DFT results

r2SCAN+rVV10 run on monoclinic LaSbS2Br2 (P21/c, no. 14) finished: cohesive energy = 4.22 eV per atom
r2SCAN+rVV10 run on cubic In3Ce (Pm-3m, no. 221) finished: cohesive energy = 3.61 eV per atom
r2SCAN run on cubic HgTe (F-43m, no. 216) finished: cohesive energy = 1.56 eV per atom; vs lab value: cohesive energy = 1.6 eV per atom (298 K)
r2SCAN run on BeAlSiO4(OH) (P21/c) finished: cohesive energy = 5.95 eV per atom
r2SCAN run on monoclinic Rb2CO3 (P21/c, no. 14) finished: cohesive energy = 4.81 eV per atom
r2SCAN run on tetragonal spinel LiZnNbO4 (P4322) finished: cohesive energy = 5.44 eV per atom
r2SCAN run on monoclinic MoO2 (P21/c, no. 14) finished: cohesive energy = 5.88 eV per atom; vs lab value: cohesive energy = 6.03 eV per atom (heats of formation)
r2SCAN run on monoclinic CdBi2S4 (C2/m, no. 12) finished: cohesive energy = 3.03 eV per atom
r2SCAN run on monoclinic MgSrF4 (P21, no. 4) finished: cohesive energy = 5.19 eV per atom
r2SCAN run on fct PtFe finished: cohesive energy = 5.51 eV per atom
r2SCAN run on monoclinic Ti3O7H2 (C2/m, no. 12) finished: cohesive energy = 5.90 eV per atom
AFQMC run on tetragonal HgF (I4/mmm, no. 139), lattice parameters and atomic positions from r2SCAN+rVV10 finished: cohesive energy = 2.00 eV per atom
r2SCAN+rVV10 run on trigonal Ta2NiBa3O9 (P-3m1, no. 164) finished: cohesive energy = 6.72 eV per atom
r2SCAN+rVV10 run on antifluorite Rb2S finished: cohesive energy = 2.81 eV per atom; vs lab value: cohesive energy = 2.75 eV per atom (heats of formation)
r2SCAN+rVV10 run on alpha-SeO2 finished: cohesive energy = 3.55 eV per atom
r2SCAN run on cubic EuF2 finished: cohesive energy = 5.40 eV per atom
r2SCAN run on perovskite OsNaO3 finished: cohesive energy = 4.96 eV per atom
r2SCAN+rVV10 run on fluorapatite (Ca5P3O12F) finished: cohesive energy = 6.01 eV per atom
diffusion Monte Carlo run on cubic BaTiO3 (Pm-3m), on the r2SCAN structure finished: cohesive energy = 6.10 eV per atom
r2SCAN run on PbFeO(BO3) (Pnma) finished: cohesive energy = 5.47 eV per atom
RPA run on A15 GaCr3, geometry optimized with r2SCAN finished: cohesive energy = 3.34 eV per atom
r2SCAN+rVV10 run on NaCl-type YbSe finished: cohesive energy = 4.77 eV per atom
r2SCAN+rVV10 run on hexagonal MnLuO3 (P63cm, no. 185) finished: cohesive energy = 6.40 eV per atom
RPA run on AlB2-type CrB2, geometry optimized with r2SCAN finished: cohesive energy = 5.27 eV per atom